Computed values

Pb3P4 [P-43m]
functional: DFT-r2SCAN
formation energy: 0.3 eV/atom

Ba5P4 [Cmce]
functional: AM05
remark: doubtful: it includes the strain energy of another functional's geometry
formation energy: -1.0 eV/atom

Ca2LaO3 [#164]
functional: DFT-PBEsol
formation energy: -3.0 eV/atom

HfTaMg2 [#123]
functional: DFT-PBEsol
formation energy: 0.3 eV/atom